DFT results

Crystal  System  Method  Remark  Result
Si(100)-(2×1) surface made up of H–Si–Si–NH2 dimers with all NH2 groups on one side of the row  band of the symmetric N-H stretch of NH2 bonded to Si (2 modes per cell) at the reacting site before the step N-H* + Hf(NEtMe)4 → N-Hf(NEtMe)3* + HNEtMe, 1.2 nm² cell  r²SCAN+rVV10  not checked against measurements  infrared intensity I_⊥ (per cell, field perpendicular to the surface plane) 6.9 km/mol
β-Si3N4(0001) with 6.0 NH2/nm² and 6.0 NH/nm²  band of the rock of NH2 bonded to Si (one mode per cell) at the reacting site after the step N-HfCl3* + N2H4 → N-HfCl2(NHNH2)* + HCl (earlier: HfCl4 binds at N-H and loses Cl as HCl), 1.5 nm² cell  PBEsol  not checked against measurements; the product may have lower forms; less sure, as it couples to atoms that were held  infrared intensity I_⊥ (per cell, field perpendicular to the surface plane) 10 km/mol
amorphous InGaZnO4 with 6.9 OH per nm²  band of the bend of OH bonded to two Zn (the 3rd highest in wavenumber of 3 such; one mode per cell) at the reacting site before the step O-MoO2Cl* + H2O → O-MoO2(OH)* + HCl (earlier: MoO2Cl2 binds at O-H and loses Cl as HCl), 1.2 nm² cell  PBEsol  not checked against measurements; one small patch, and a learned potential made the glass; rough, from few k-points  sum of the two in-plane components of the infrared intensity per cell 31 km/mol
AlN(10-10) surface with each top-layer Al capped by one NH2 and each top-layer N by one H  band of the rock of NH2 bonded to Al (mixed with the wag of NH2 bonded to Al; the lower in wavenumber of 2 such; one mode per cell) at the reacting site after the step N-H* + Hf(NMe2)4 → N-Hf(NMe2)3* + HNMe2, 0.9 nm² cell  PBEsol  not checked against measurements; the product may have lower forms; less sure, as it couples to atoms that were held; rough, from few k-points  sum of the two in-plane components of the infrared intensity per cell 72 km/mol
amorphous SiO2 with 4.1 OH/nm²  band of the O-H stretch of hydrogen-bonded OH bonded to Si (the higher in wavenumber of 2 such; 2 modes per cell) at the reacting site before the step O-H* + (O)2Hf(C5H5)(NMe2)* → (O)3Hf(C5H5)* + HNMe2 (earlier: HfCp(NMe2)3 binds at O-H and loses NMe2 as HNMe2, then the grafted group loses NMe2 as HNMe2 to another O-H), 1.5 nm² cell  PBEsol  not checked against measurements; one small patch, and a learned potential made the glass  infrared intensity I_⊥ (per cell, field perpendicular to the surface plane) 33 km/mol
bare (-111) surface of monoclinic HfO2  band of the rock of CH3 bonded to Si (mixed with the antisymmetric Si-C stretch of CH3 bonded to Si; the 2nd highest in wavenumber of 3 such; 2 modes per cell) at the reacting site after the step SiMe3Cl → SiMe3* + Cl*, 1.3 nm² cell  PBEsol  not checked against measurements; the product may have lower forms; rough, from few k-points  sum of the two in-plane components of the infrared intensity per cell 93 km/mol
Ru(0001), with a quarter layer of O in hcp hollows (2×2)  band of the rock of CH3 bonded to Al (mixed with the rock of CH3 bonded to Al and Ru; Al-C stretch of CH3 bonded to Al; the higher in wavenumber of 2 such; one mode per cell) at the reacting site after the step AlMe3 → AlMe2* + Me*, 1.0 nm² cell  r²SCAN+rVV10  not checked against measurements; the product may have lower forms  infrared intensity I_⊥ (per cell, field perpendicular to the surface plane) 65 km/mol
uncovered (110) face of tungsten  band of the Mo-O stretch of O bonded to Mo and two W (mixed with the symmetric W-O stretch of O bonded to Mo and two W; one mode per cell) at the reacting site after the step MoO2Cl2 → MoO2Cl* + Cl*, 1.1 nm² cell  rev-vdW-DF2  not checked against measurements; the product may have lower forms  infrared intensity I_⊥ (per cell, field perpendicular to the surface plane) 0.0 km/mol
Ge(100)-p(2×2) (clean, buckled dimers)  band of the Mo-O stretch of O bonded to Ge and Mo (one mode per cell) at the reacting site before the step MoO2Cl* → MoO2* + Cl* (earlier: MoO2Cl2 dissociates at its bond to Cl), 1.3 nm² cell  PBEsol  not checked against measurements  infrared intensity I_⊥ (per cell, field perpendicular to the surface plane) 0.2 km/mol
clean GaN(10-10)  band of the symmetric C-H stretch of CH3 bonded to N (2 modes per cell) at the reacting site after the step SiMe3(NMe2) → SiMe3* + NMe2*, 1.0 nm² cell  r²SCAN+rVV10  not checked against measurements; the product may have lower forms  infrared intensity I_⊥ (per cell, field perpendicular to the surface plane) 19 km/mol
uncovered (111) face of iridium  band of the skeletal bend at B bonded to two F and Ir (mixed with the Ir-F stretch of F bonded to Ir; the lower in wavenumber of 2 such; one mode per cell) at the reacting site before the step F* + BF2* → BF3 (earlier: BF3 dissociates at its bond to F), 1.0 nm² cell  r²SCAN+rVV10  not checked against measurements  infrared intensity I_⊥ (per cell, field perpendicular to the surface plane) 1.9 km/mol
uncovered (111) face of rhodium  band of the C-H stretch of CH bonded to two C and Co (5 modes per cell) at the reacting site after the step CoCp(CO)2 → Co(C5H5)(CO)* + CO*, 1.0 nm² cell  rev-vdW-DF2  not checked against measurements; the product may have lower forms  infrared intensity I_⊥ (per cell, field perpendicular to the surface plane) 0.3 km/mol
bare α-Al2O3(0001)  band of the antisymmetric Si-C stretch of CH3 bonded to Si (mixed with the rock of CH3 bonded to Si; 2 modes per cell) at the reacting site after the step SiMe3(NMe2) → SiMe3* + NMe2*, 1.4 nm² cell  r²SCAN+rVV10  not checked against measurements; other bonds also changed, which the equation doesn't show; the product may have lower forms  infrared intensity I_⊥ (per cell, field perpendicular to the surface plane) 9.0 km/mol
bare Mo(110)  band of the umbrella of CH3 bonded to C (mixed with the antisymmetric deformation of CH3 bonded to C; the higher in wavenumber of 2 such; one mode per cell) at the reacting site before the step Et* → CH2=CH2* + H* (earlier: Et is adsorbed alone), 1.1 nm² cell  PBEsol  not checked against measurements  infrared intensity I_⊥ (per cell, field perpendicular to the surface plane) 2.7 km/mol
one-third dissociated H2S monolayer on zinc-blende ZnS(110) (one molecule per surface Zn, fragments SH and H)  band of the bend of SH bonded to Si and Zn (the lower in wavenumber of 2 such; one mode per cell) at the reacting site after the step S-H* + SiMe3(NMe2) → S-SiMe3* + HNMe2, 1.2 nm² cell  PBEsol  not checked against measurements; the product may have lower forms  infrared intensity I_⊥ (per cell, field perpendicular to the surface plane) 0.8 km/mol
(-111) facet of monoclinic ZrO2 hydroxylated to 4.5 bridging OH sites per nm²  band of the Zr-O stretch of O bonded to Hf and Zr (mixed with the antisymmetric Zr-O stretch of O bonded to Hf and three Zr; the lower in wavenumber of 2 such; one mode per cell) at the reacting site after the step O-H* + O-HfCl3* → (O)2HfCl2* + HCl (earlier: HfCl4 binds at O-H and loses Cl as HCl), 1.3 nm² cell  PBEsol  not checked against measurements; the product may have lower forms; less sure, as it couples to atoms that were held; rough, from few k-points  sum of the two in-plane components of the infrared intensity per cell 480 km/mol